We ran r2SCAN+rVV10 on Tl$_2$SrUS$_4$ (P2/m, monoclinic) and found that its U-site μ$_{spin}$ magnitude (incl. SOC) is 1.79 μB.
When Bi$_3$RuO$_7$ (C222$_1$, orthorhombic) is calculated with r2SCAN, the Ru-site μ$_{spin}$ magnitude (incl. SOC) is 1.29 μB.
We ran r2SCAN on Cs$_2$Pu$_2$F$_7$ (Cmmm, orthorhombic) and found that its Pu-site μ$_{spin}$ magnitude (incl. SOC) is 4.64 μB and its total spin magnetic moment with spin-orbit coupling is 10.71 μB per formula unit.
We ran r2SCAN on Ti2Ta5Nb (I4/mmm) and found that its Ti-site μ$_{spin}$ magnitude (incl. SOC) is 0.55 μB and its Nb-site μ$_{spin}$ magnitude (incl. SOC) is 0.16 μB.
When CsMgPuS$_3$ (Cmcm, orthorhombic) is calculated with r2SCAN+rVV10, the Pu-site μ$_{spin}$ magnitude (incl. SOC) is 4.56 μB.
We ran r2SCAN+U on HgIn2UI6 (P1) and found that its U-site μ$_{spin}$ magnitude (incl. SOC) is 1.96 μB.
When MnRh$_{14}$Ir (P4/mmm, tetragonal) is calculated with r2SCAN, the Mn-site μ$_{spin}$ magnitude (incl. SOC) is 3.79 μB.
We ran r2SCAN+U+rVV10 on NaAgMnI$_4$ (I$\bar{4}$, tetragonal) and found that its Mn-site μ$_{spin}$ magnitude (incl. SOC) is 4.52 μB and its total spin magnetic moment with spin-orbit coupling is 5.00 μB per formula unit.
When RbTlNpF$_6$ (P$\bar{3}$1c, trigonal) is calculated with r2SCAN+U, the Np-site μ$_{spin}$ magnitude (incl. SOC) is 2.45 μB and the total spin magnetic moment with spin-orbit coupling is 2.87 μB per formula unit.
We ran r2SCAN on Hf$_5$Fe$_4$Rh (P4/mmm, tetragonal) and found that its Fe-site μ$_{spin}$ magnitude (incl. SOC) is 1.22 μB.
We ran r2SCAN+rVV10 on AgPbUS$_4$ (Imma, orthorhombic) and found that its U-site μ$_{spin}$ magnitude (incl. SOC) is 1.09 μB.
We ran r2SCAN+U on HgZnNiF$_6$ (P$\bar{3}$1c, trigonal) and found that its Ni-site μ$_{spin}$ magnitude (incl. SOC) is 1.74 μB.
We ran r2SCAN+U on LiPb$_2$NiO$_6$ (P1, triclinic) and found that its Ni-site μ$_{spin}$ magnitude (incl. SOC) is 0.97 μB and its total spin magnetic moment with spin-orbit coupling is 1.00 μB per formula unit.
We ran r2SCAN+U+rVV10 on CsNiIrBr$_6$ (P312, trigonal) and found that its Ni-site μ$_{spin}$ magnitude (incl. SOC) is 1.63 μB and its total spin magnetic moment with spin-orbit coupling is 2.00 μB per formula unit.
When MnTeI (Pmmn, orthorhombic) is calculated with r2SCAN+rVV10, the Mn-site μ$_{spin}$ magnitude (incl. SOC) is 4.12 μB, the Te-site μ$_{spin}$ magnitude (incl. SOC) is 0.18 μB and the total spin magnetic moment with spin-orbit coupling is 4.03 μB per formula unit.
When PuRuB2 (Pnma) is calculated with r2SCAN, the Pu-site μ$_{spin}$ magnitude (incl. SOC) is 3.95 μB, the Ru-site μ$_{spin}$ magnitude (incl. SOC) is 0.22 μB and the total spin magnetic moment with spin-orbit coupling is 4.07 μB per formula unit.
We ran r2SCAN+rVV10 on KMgCrTe$_3$ (P2$_1$/m, monoclinic) and found that its Cr-site μ$_{spin}$ magnitude (incl. SOC) is 3.26 μB and its total spin magnetic moment with spin-orbit coupling is 3.01 μB per formula unit.
When C$_{14}$H$_{10}$Au$_2$CuN$_6$ (P2$_1$/c, monoclinic) is calculated with r2SCAN+rVV10, the Cu-site μ$_{spin}$ magnitude (incl. SOC) is 0.68 μB and the total spin magnetic moment with spin-orbit coupling is 1.00 μB per formula unit.
When NpH2Br8 (C2/m) is calculated with r2SCAN+rVV10, the Np-site μ$_{spin}$ magnitude (incl. SOC) is 1.48 μB.
We ran r2SCAN on CsRuTeO6 (Imma) and found that its Ru-site μ$_{spin}$ magnitude (incl. SOC) is 1.36 μB.
We ran r2SCAN on CrAu$_8$Al$_2$ (C2/m, monoclinic) and found that its Cr-site μ$_{spin}$ magnitude (incl. SOC) is 3.78 μB and its total spin magnetic moment with spin-orbit coupling is 4.20 μB per formula unit.
We ran r2SCAN on BiTcO4F (C2/m) and found that its Tc-site μ$_{spin}$ magnitude (incl. SOC) is 0.34 μB.
When K$_2$NpCl$_6$ (C2/m, monoclinic) is calculated with r2SCAN+rVV10, the Np-site μ$_{spin}$ magnitude (incl. SOC) is 2.71 μB and the total spin magnetic moment with spin-orbit coupling is 2.87 μB per formula unit.
We ran r2SCAN+rVV10 on Fr2RbPuCl6 (Fm-3m) and found that its Pu-site μ$_{spin}$ magnitude (incl. SOC) is 4.52 μB and its total spin magnetic moment with spin-orbit coupling is 4.86 μB per formula unit.
When PaAsSe (I4/mmm, tetragonal) is calculated with r2SCAN, the Pa-site μ$_{spin}$ magnitude (incl. SOC) is 0.57 μB.
We ran r2SCAN on Li$_5$OsO$_6$ (C2/m, monoclinic) and found that its Os-site μ$_{spin}$ magnitude (incl. SOC) is 0.37 μB.
When FeAuCl$_5$ (P$\bar{1}$, triclinic) is calculated with r2SCAN+U+rVV10, the Fe-site μ$_{spin}$ magnitude (incl. SOC) is 3.83 μB.
When Tl3Bi2NpSe6 (C2/m) is calculated with r2SCAN+rVV10, the Np-site μ$_{spin}$ magnitude (incl. SOC) is 3.54 μB.
When NiPtO$_2$ (R$\bar{3}$m, rhombohedral) is calculated with r2SCAN+U, the Ni-site μ$_{spin}$ magnitude (incl. SOC) is 1.40 μB, the Pt-site μ$_{spin}$ magnitude (incl. SOC) is 0.20 μB and the total spin magnetic moment with spin-orbit coupling is 1.04 μB per formula unit.
We ran r2SCAN on Hf$_2$Co$_3$Zn$_2$ (C2/m, monoclinic) and found that its Hf-site μ$_{spin}$ magnitude (incl. SOC) is 0.17 μB, its Co-site μ$_{spin}$ magnitude (incl. SOC) is 1.37 μB and its total spin magnetic moment with spin-orbit coupling is 3.09 μB per formula unit.
When Tl$_4$PbPu$_3$O$_{12}$ (Im$\bar{3}$m, cubic) is calculated with r2SCAN, the Pu-site μ$_{spin}$ magnitude (incl. SOC) is 1.80 μB and the total spin magnetic moment with spin-orbit coupling is 5.64 μB per formula unit.
When Sr$_3$MnHf$_2$O$_9$ (P$\bar{3}$m1, trigonal) is calculated with r2SCAN+U, the Mn-site μ$_{spin}$ magnitude (incl. SOC) is 2.59 μB.